Calculated properties

| Formula | Symmetry | Method | Volume [Å³/atom] |
|---|---|---|---|
| NaSbTe2 | C2/c | LDA | 29.4 |